Computed values

Calculations on a PKA on the N sublattice of AlN [No. 186] (wurtzite structure, bonded to 4 Al, 192-atom cell at 0 K, kicked along [-1 0.57 0.43 0.55], 33° from pointing at a bonded neighbour, on a line that passes 1.0 Å from the Al atom 1.6 Å ahead, one trajectory after a recoil of 20.6 eV) with r²SCAN molecular dynamics yield a displacement of the primary knock-on atom from its lattice site at 26.38 fs of 2.25 Å, a displacement of the primary knock-on atom from its lattice site at 39.42 fs of 2.53 Å, a displacement of the primary knock-on atom from its lattice site at 60.47 fs of 2.90 Å, a displacement of the primary knock-on atom from its lattice site at 88.54 fs of 3.31 Å, a displacement of the primary knock-on atom from its lattice site at 130.65 fs of 4.12 Å and a displacement of the primary knock-on atom from its lattice site at 197.31 fs of 4.51 Å.